Simulation summary

A15 AuZr3 (Pm-3n)
functional: r²SCAN
L* value: 86
a*: -1
colour coordinate b*: 7
C*: 7

NbCeRbO5 (C2/c)
functional: HSE06
computed Eg: 3.9 eV